Simulation summary

At the r²SCAN+rVV10 with HSE06 band edges level, the YP(100)/CeO2(110) interface (remark: this method failed a lab check: a barrier's change between two metals on one substrate) shows a Schottky barrier height for electrons of 0.78 eV and a Schottky barrier height for holes of 2.70 eV.
At the r²SCAN with HSE06 band edges level, the AlGaN2(000-1)/Pb interface (remark: this method failed its lab check) shows a Schottky barrier height for electrons of 2.18 eV and a Schottky barrier height for holes of 2.01 eV.